First-principles data

Q: What does HSE06 give for a defect pair of a tantalum-for-hafnium substitution and a zirconium-for-hafnium substitution (Ta(Hf)–Zr(Hf)) in monoclinic hafnium oxide (charge 0, spin 1/2, about C1 symmetry, nucleus: O with 1 Ta at 2.15 Å, 1 Zr at 2.18 Å and 2 Hf at 2.21 to 2.27 Å, 2.15 Å from the atom with the most spin)?
A: The isotropic ¹⁷O HFCC is 1.53 MHz, the A_dip(¹⁷O) (A∥ = A_iso + 2A_dip) is -4.45 MHz, the electric quadrupole interaction constant eQV_zz/h of O-17 is -1.20 MHz, the EFG asymmetry (Vxx − Vyy)/Vzz is 0.32, the atomic spin population (Voronoi partitioning) is 0.045 electrons and the net p-electron spin within the atom's projector augmented-wave sphere is 0.010 electrons.

Q: What does DD-PBE0 on HSE06 geometries give for a defect pair of a zinc-for-aluminum substitution and a zirconium-for-aluminum substitution (Zn(Al)–Zr(Al)) in sapphire (alumina) (charge +1, spin 1/2, about C1 symmetry, nucleus: O with 4 Al at 1.88 to 2.04 Å, 2.42 Å from the atom with the most spin)?
A: The isotropic ¹⁷O HFCC is -29.7 MHz, the A_dip(¹⁷O) (A∥ = A_iso + 2A_dip) is -29.5 MHz, the electric quadrupole interaction constant eQV_zz/h of O-17 is -1.33 MHz and the atomic spin population (Voronoi partitioning) is 0.168 electrons.

Task: estimate the HSE06 result for an osmium-for-zirconium substitution (Os(Zr)) in monoclinic zirconia (charge +1, spin 3/2, about C1 symmetry, nucleus: O with 1 Os at 2.04 Å and 3 Zr at 2.23 to 2.52 Å, 2.04 Å from the atom with the most spin).
Answer: isotropic ¹⁷O HFCC -3.09 MHz, A_dip(¹⁷O) (A∥ = A_iso + 2A_dip) 3.40 MHz, electric quadrupole interaction constant eQV_zz/h of O-17 -3.76 MHz, EFG asymmetry (Vxx − Vyy)/Vzz 0.28, atomic spin population (Voronoi partitioning) 0.114 electrons and Ns↑ − Ns↓ in the atom's PAW sphere 0.001 electrons

Task: estimate the DD-PBE0 on HSE06 geometries result for a defect pair of a carbon-for-oxygen substitution and a titanium-for-hafnium substitution (C(O)–Ti(Hf)) in HZO in Pc (polar orthorhombic phase, Hf and Zr in alternate (001) planes, charge +1, spin 1/2, on the O site with 2 Hf and 1 Zr at a mean 2.11 Å, about C1 symmetry, nucleus: O with 1 Ti at 1.96 Å, 2 Zr at 2.14 to 2.28 Å and 1 Hf at 2.26 Å, 2.65 Å from the atom with the most spin) (remark: this charge is never the stable one).
Answer: isotropic ¹⁷O HFCC -11.0 MHz, A_dip(¹⁷O) (A∥ = A_iso + 2A_dip) -4.02 MHz, electric quadrupole interaction constant eQV_zz/h of O-17 -0.90 MHz and atomic spin population (Voronoi partitioning) 0.025 electrons